Simulation summary

W2Cu3Zn [P4/mmm, tetragonal], at the lattice parameters of W2Ir3Zn by r²SCAN -> phonon-induced electrical resistivity parallel to the basal plane at 300 K 15.02 μΩ·cm, c-axis ρ_e-ph at 300 K 39.52 μΩ·cm, electron-phonon coupling constant λ 0.545, electronic MFP λ_e (T = 300 K) 7.561 nm
Cs2NaZnF6 [Fm-3m, cubic] by GGA-PBEsol (remark: without LO-TO splitting) -> highest phonon wavenumber at q = 0 (without LO–TO splitting) 400 cm^-1
Ag2LiRhH6 [Fm-3m, cubic] by AM05 -> calculated bandgap 2.05 eV
KCuS [Cmcm, orthorhombic] by SevenNet-l3i5 (machine-learned potential) (remark: without LO-TO splitting) -> highest phonon wavenumber at q = 0 (without LO–TO splitting) 452 cm^-1
Ti3Pt4 [I4/mmm], on the lattice of Ti3Cu4 by r²SCAN+rVV10 -> DOS near E_F (about ±0.2 eV) 0.709 states/eV per atom
Lu2C3N6 [R-3c], +1.6% uniaxial strain along [1-100], other dimensions held by GGA-PBEsol -> lowest zone-centre optic mode frequency (negative when imaginary) 55.26 cm^-1, mean clamped-ion dielectric constant 3.908, directionally averaged long-wavelength refractive index 1.977
LaZnPO [R-3m, rhombohedral], uniaxial strain ε = -4.5% along [11-20] by AM05 -> calculated minimum vertical band gap 1.155 eV [expt.: unstrained LaZnPO (P4/nmm): band gap 1.5 eV (approximate)]
MgSc4Zr [P4/mmm, tetragonal] by PET-MAD-S 1.6 (machine-learned potential) -> average volume per atom 24.4 Å³/atom